Q: What does ωB97M-V//ωB97X-D3(BJ) give for gaseous LaS (name: lanthanum monosulfide)?
A: The La(6s) character of the hole left by vertical ionisation is 84 %, the La(5d) character of the hole left by vertical ionisation is 8 %, the fraction of the vertically ionized orbital outside the occupied free-atom shells is 7 % and the RMS radius of the vertically ionized orbital is 2.4 Å.